{"formula": "Hf₂Se₃Te", "sg": "Pm, no. 6", "case": "neutral Se-on-Te antisite, 24-atom cell, from the pure elements", "xc": "N12", "remark": "doubtful: it includes the strain energy of another functional's geometry", "formation enthalpy [eV]": -0.65}
{"formula": "BaScV₂O₈", "sg": "P3̄m1, no. 164", "case": "neutral native Ba interstitial, 36-atom cell, from the pure elements", "xc": "BLYP", "remark": "doubtful: it includes the strain energy of another functional's geometry", "formation enthalpy [eV]": -8.47}
{"formula": "Zr6RuSn2", "sg": "P-62m", "case": "neutral Sn vacancy, 27-atom cell, from the pure elements", "xc": "r²SCAN", "formation enthalpy [eV]": 3.58}
{"formula": "In₂NP", "sg": "Cm, no. 8", "case": "neutral P vacancy (site 2 of 3), 36-atom cell, from the pure elements", "xc": "r²SCAN+rVV10", "formation enthalpy [eV]": 1.51}
{"formula": "MgZn₇O₈", "sg": "C2, no. 5", "case": "neutral O vacancy (site 1 of 4), 32-atom cell, from the pure elements", "xc": "HSE", "remark": "doubtful: it includes the strain energy of another functional's geometry", "formation enthalpy [eV]": 3.96}
{"formula": "TiMo₃S₆Se₂", "sg": "Pmm2, no. 25", "case": "neutral Se vacancy, 48-atom cell, from the pure elements", "xc": "DFT-LDA", "remark": "doubtful: it includes the strain energy of another functional's geometry", "formation enthalpy [eV]": 3.17}
{"formula": "YMn2Si", "sg": "R3m", "case": "neutral Mn vacancy (site 1 of 2), 32-atom cell, from the pure elements", "xc": "GGA-PBEsol", "formation enthalpy [eV]": 1.48}
{"formula": "Ge₆SSe₃Te₂", "sg": "P1, no. 1", "case": "neutral Te vacancy (site 1 of 2), 36-atom cell, from the pure elements", "xc": "HSE", "remark": "doubtful: it includes the strain energy of another functional's geometry", "formation enthalpy [eV]": 1.67}
{"formula": "Zr₃TaS₈", "sg": "R3̄m, no. 166", "case": "neutral C interstitial defect, 24-atom cell, from the pure elements", "xc": "r²SCAN+D3(BJ)", "formation enthalpy [eV]": 2.27}
{"formula": "Rb₃As₂", "sg": "C2/c, no. 15", "case": "neutral H interstitial defect, 30-atom cell, As-rich", "xc": "GGA-PBEsol", "formation enthalpy [eV]": -0.29}
{"formula": "MgPt2Ga", "sg": "P63/mmc", "case": "neutral Mg vacancy, 32-atom cell, from the pure elements", "xc": "OFR2", "remark": "doubtful: it includes the strain energy of another functional's geometry", "formation enthalpy [eV]": 3.05}
{"formula": "Ti₃Co₄Cu", "sg": "R3̄m, no. 166", "case": "neutral Co vacancy (next to 6 Co, 1 Cu and 7 Ti), 32-atom cell, from the pure elements", "xc": "r²SCAN", "formation enthalpy [eV]": 1.11}
{"formula": "Hf₉TiIn₂", "sg": "P4/mmm, no. 123", "case": "neutral native In interstitial, 24-atom cell, from the pure elements", "xc": "SevenNet-l3i5 (machine-learned potential)", "formation enthalpy [eV]": 2.55}
{"formula": "Cu₂HgBr₃I", "sg": "Cm, no. 8", "case": "neutral Br-on-I antisite, 35-atom cell, from the pure elements", "xc": "DFT-LDA", "remark": "doubtful: it includes the strain energy of another functional's geometry", "formation enthalpy [eV]": -0.05}
{"formula": "HfPtS₄", "sg": "P3̄m1, no. 164", "case": "neutral S-on-Pt antisite, 24-atom cell, from the pure elements", "xc": "DFT-LDA", "remark": "doubtful: it includes the strain energy of another functional's geometry", "formation enthalpy [eV]": 2.29}
{"formula": "Zr4FeGa", "sg": "P4/mcc", "case": "neutral Ga interstitial, 24-atom cell, from the pure elements", "xc": "DFT-LDA", "remark": "doubtful: it includes the strain energy of another functional's geometry", "formation enthalpy [eV]": -0.64}
{"formula": "WMo₃S₂Te₆", "sg": "Cm, no. 8", "case": "neutral Mo vacancy (site 3 of 3), 24-atom cell, from the pure elements", "xc": "OFR2", "remark": "doubtful: it includes the strain energy of another functional's geometry", "formation enthalpy [eV]": 3.15}
{"formula": "ZrIn3", "sg": "I4/mmm", "case": "neutral Zr vacancy, 36-atom cell, In-rich", "xc": "SevenNet-l3i5 (machine-learned potential)", "formation enthalpy [eV]": 0.37}
{"formula": "MgAu₂O₄", "sg": "C2/c, no. 15", "case": "neutral Mg-on-Au antisite, 28-atom cell, from the pure elements", "xc": "GGA-PBEsol", "remark": "doubtful: it relaxed to a cell whose proportions differ from the given one's by over 8%", "formation enthalpy [eV]": -3.17}
{"formula": "Mg2SiGeO6", "sg": "P1", "case": "neutral Mg vacancy (4-fold site), 30-atom cell, from the pure elements", "xc": "GGA-PBEsol", "formation enthalpy [eV]": 5.84}
{"formula": "CoNi₇", "sg": "Fm3̄m, no. 225", "case": "neutral B interstitial defect, 32-atom cell, Ni-rich", "xc": "GGA-PBEsol", "formation enthalpy [eV]": 0.23}
{"formula": "MgMn₆P₄", "sg": "P6̄m2, no. 187", "case": "neutral P vacancy (9-fold site), 33-atom cell, from the pure elements", "xc": "MACE-MPA-0 (machine-learned potential)", "formation enthalpy [eV]": 3.35}
{"formula": "Ti4Zn", "sg": "I4/mmm", "case": "neutral Ti vacancy (next to 8 Ti and 4 Zn), 25-atom cell, Ti-rich", "xc": "r²SCAN+D3(BJ)", "formation enthalpy [eV]": 2.27}
{"formula": "Ta₅Ti₃C₈", "sg": "C222, no. 21", "case": "neutral C vacancy (site 3 of 3), 32-atom cell, from the pure elements", "xc": "PET-MAD-S 1.6 (machine-learned potential)", "formation enthalpy [eV]": 1.03}